[PBEsol+DMFT] monoclinic Pt2Ni2W (C2/m): calculated band gap = 0.00 eV
[HSE03] cristobalite-type BPO4 (I-4), at 8 GPa: calculated band gap = 9.71 eV